Simulation summary

According to r²SCAN+rVV10, Cs₂MgTe₂ in Cmc2₁ has an E_f of -1.18 eV/atom. At the DFT (r2SCAN) level, Y2Zr2O7 in P-1 shows an E_f of -3.78 eV/atom. Experimentally, Y2Zr2O7 (Fm-3m) has a formation enthalpy of -985.18 kcal/mol (298 K). According to DFT (r2SCAN), AsCa₃Se in P3m1 has an E_f of -1.47 eV/atom. According to hybrid DFT (HSE06), Al2SbAs in I-42d has an E_f of -0.43 eV/atom. According to DFT (r2SCAN), Ra2Pt2Ag in Immm has an E_f of -0.56 eV/atom. According to DFT (r2SCAN), C₃MoZr₂ in P6₃/mmc has an E_f of -0.51 eV/atom. At the DFT (r2SCAN) level, Ni4Ge5Te3 in P-1 shows an E_f of -0.11 eV/atom. At the DFT (r2SCAN) level, perovskite GdO₃Sc shows an E_f of -3.80 eV/atom. According to DFT (r2SCAN), GeO₄Ti in P2/c has an E_f of -2.54 eV/atom. At the r²SCANh level, AlInMoO₆ in Pbcn shows an E_f of -2.30 eV/atom. At the r²SCAN+rVV10 level, S₂SeSn₃ in Pnma shows an E_f of -0.50 eV/atom. At the DFT (r2SCAN) level, CoMnSi₄ in Cmce shows an E_f of -0.30 eV/atom. According to DFT (r2SCAN), B₄C₃W₅ in R3m has an E_f of -0.21 eV/atom. According to DFT (r2SCAN), TaZn₅ in Cmmm has an E_f of -0.02 eV/atom. At the hybrid DFT (HSE06) level, AgIr₃S₆ in C2/m shows an E_f of -0.49 eV/atom. At the DFT (r2SCAN) level, rock-salt InN in Fm-3m shows an E_f of 0.07 eV/atom. As measured, InN (P63mc) has a formation enthalpy of -4.2 kcal/mol (298 K). According to DFT (r2SCAN), Al₄Be₂Co in Cmcm has an E_f of 0.03 eV/atom. At the DFT (r2SCAN) level, LiNbO3-type O₃TiZn in R3c shows an E_f of -2.63 eV/atom. As measured, O3TiZn (R-3) has a formation enthalpy of -309.1 kcal/mol (298 K). According to DFT (r2SCAN), CW₃ in R3̄c has an E_f of 0.07 eV/atom. At the PBE0 level, Ba₂CN₂O₃Si in P6̄2m shows an E_f of -2.11 eV/atom. At the DFT (r2SCAN) level, Ca3CoN3 in P63/m shows an E_f of -0.86 eV/atom. According to optB86b-vdW, Bi₂ILaTe₄ in R3m has an E_f of -0.65 eV/atom. According to DFT (r2SCAN), Al₂S₃ in Cc has an E_f of -1.24 eV/atom. Experiment gives Al2S3 (P61) a formation enthalpy of -724 kJ/mol (single crystal, 298 K). At the DFT (r2SCAN) level, MgNiO₆Pr₂ in P2₁/c shows an E_f of -2.76 eV/atom.